{"formula": "Mg4Bi2N", "sg": "I4/mmm", "xc": "GGA-PBEsol", "C33 [GPa]": 101.3, "C44 [GPa]": 6.73, "ν_VRH": 0.367, "longitudinal wave velocity of the polycrystalline aggregate [km/s]": 3.657, "polycrystalline shear wave velocity [km/s]": 1.676, "elastic-constant Debye temperature TD [K]": 206.6}
{"formula": "MgHg2Zn2Se5", "sg": "I-4m2, No. 119", "case": "(100) surface plane, 4.2 Å film", "xc": "GGA-PBEsol", "VBM depth below vacuum [eV]": 5.6}
{"formula": "Cr23C6", "sg": "Fm-3m", "case": "Pb substituting for Cr (4-fold site), 1 in 23", "xc": "optB86b-vdW", "electronic DOS in a window of about ±0.4 eV centered on the Fermi energy [states/eV per atom]": 0.933}
{"formula": "InAl4N5", "sg": "I-4", "case": "(100) surface, 7.1 Å film", "xc": "HSE", "avg. NN distance rNN [angstrom]": 1.865, "separation of the film's two opposite outermost atomic planes [angstrom]": 6.659, "shortest interatomic distance d_min [angstrom]": 1.810}
{"formula": "Ag4Cu", "sg": "Pmmm, No. 47", "case": "(110) surface plane, 9.1 Å film", "xc": "r2SCAN+SOC", "remark": "doubtful: it includes the strain energy of another functional's geometry", "surface energy per unit area [J/m²]": 1.0}
{"formula": "Ti4Ta3NbC8", "sg": "P-1, No. 2", "case": "neutral vacant Ti site (VTi) (site 2 of 2), 32-atom cell", "xc": "PBEsol+DMFT", "largest long-lived d-shell local moment in the paramagnetic state [μB]": 0.058, "largest instantaneous d-shell moment m_inst [μB]": 1.641}
{"formula": "Ca3Pd4Sn2", "sg": "C2/m, No. 12", "case": "(010) surface plane, 9.0 Å film", "xc": "r2SCAN+SOC", "remark": "doubtful", "electronic DOS in a window of about ±0.2 eV centered on the Fermi energy [states/eV per atom]": 0.575}
{"formula": "Ga3AlN3P", "sg": "R3m, No. 160", "xc": "HSE", "formation energy [eV per atom]": -0.5}
{"formula": "CdC4N2H4Cl2", "sg": "C2/m, No. 12", "case": "(100) surface plane, 17.3 Å film", "xc": "PET-OMat-S (machine-learned potential)", "surface energy per unit area [J/m²]": 0.1}
{"formula": "TaIrNiZn", "sg": "I-4m2, No. 119", "xc": "MVS", "electronic DOS in a window of about ±0.2 eV centered on the Fermi energy [states/eV per atom]": 0.282, "average Fermi velocity [10⁵ m/s]": 2.517}
{"formula": "MnAl12", "sg": "Im-3, No. 204", "case": "Re on the Mn site (ReMn), 1 in 4", "xc": "r2SCAN+rVV10", "ΔE_sub [eV]": -0.8}
{"formula": "ScVB4", "sg": "P6/mmm", "case": "(11-20) surface, 9.1 Å film", "xc": "HSE12", "calculated bandgap energy [eV]": 0.0}
{"formula": "HfTiB4", "sg": "I-4m2, No. 119", "xc": "GGA-PBEsol", "average volume per atom [Å³/atom]": 9}
{"formula": "BaInVF6", "sg": "P3m1", "case": "neutral Cu interstitial, 27-atom cell, from the pure elements", "xc": "r2SCAN+D3(BJ)-ATM", "formation enthalpy [eV]": 2.2}
{"formula": "In3AlAs2Sb2", "sg": "P3m1, No. 156", "case": "(11-20) surface plane, 8.8 Å film", "xc": "HISS+SOC", "VBM depth below vacuum [eV]": 5.3}
{"formula": "VO2", "sg": "Cmcm", "case": "(110) surface, 9.3 Å film", "xc": "WC", "remark": "doubtful: it includes the strain energy of another functional's geometry", "surface energy per unit area [J/m²]": 1.2}
{"formula": "Zr2TaNb2VN2", "sg": "I4mm, No. 107", "xc": "r²SCAN", "electronic DOS in a window of about ±0.4 eV centered on the Fermi energy [states/eV per atom]": 0.720, "ΔH_mix relative to ZrTaNbN (P4mm) and ZrNbVN (P4mm) [meV per atom]": 14.96}
{"formula": "BaTeSe2", "sg": "C2/c, No. 15", "case": "neutral vacant Ba site (VBa), 32-atom cell, from the pure elements", "xc": "WC", "remark": "doubtful: it includes the strain energy of another functional's geometry", "formation enthalpy [eV]": 5.3}
{"formula": "MnAgIn2SeS3", "sg": "Cm, No. 8", "xc": "HSE", "calculated bandgap energy [eV]": 0.0}
{"formula": "VCr2C2", "sg": "Cmc21", "xc": "GGA-PBEsol", "electronic DOS in a window of about ±0.4 eV centered on the Fermi energy [states/eV per atom]": 0.719, "ΔH_mix relative to Cr3C2 (Cmcm) and V3C2 (Cmcm) [meV per atom]": -13.52}
{"formula": "Ba3ScAlBi4", "sg": "Cm, No. 8", "xc": "MS0", "remark": "doubtful: it includes the strain energy of another functional's geometry", "ΔH_mix relative to Ba3Sc2Bi4 (C2/m) and Ba3Al2Bi4 (C2/m) [meV per atom]": -18.89}
{"formula": "CaRhIrSn2", "sg": "P4/nmm, No. 129", "case": "(100) surface plane, 4.4 Å film", "xc": "r²SCAN", "work function φ [eV]": 3.9}
{"formula": "Ca3Pd2Au7", "sg": "C2/m, No. 12", "case": "(100) surface plane, 4.5 Å film", "xc": "r2SCAN+SOC", "remark": "doubtful: it includes the strain energy of another functional's geometry", "surface energy per unit area [J/m²]": 1.0}
{"formula": "Ba2SrAg6", "sg": "P-31m", "xc": "r2SCAN+SOC", "electronic DOS in a window of about ±0.4 eV centered on the Fermi energy [states/eV per atom]": 0.392}